DFT results

Compound  Symmetry  Case  Functional  Remark  ω_max(Γ) [cm^-1]
MnZn2CoSe4  P-42m, tetragonal  +1.5% axial strain in the [001] direction  hybrid DFT (HSE06)  without LO-TO splitting  258
CaMo2O4  I41/amd  +3.6% uniaxial strain along [100], other dimensions held  DFT-PBEsol  without LO-TO splitting  568
InAl2P2N  I-4m2, tetragonal  -  DFT-PBEsol  without LO-TO splitting  484
Ag2PbBr4  C2/m, monoclinic  -  hybrid DFT (HSE06)  without LO-TO splitting  152
ε-Ti2N  P42/mnm  -0.75% uniaxial strain along [110]  PET-OMat-S (machine-learned potential)  without LO-TO splitting  635
ordered YSc0.5In0.5N2  Cmmm, orthorhombic  -  DFT (r2SCAN)  without LO-TO splitting  629
CuAl2AsS2  I-4m2, tetragonal  -  WC  without LO-TO splitting  446
ordered Cd0.5Zn0.5SnSb2  I-4, tetragonal  at 4.5 GPa  DFT (r2SCAN)  without LO-TO splitting  216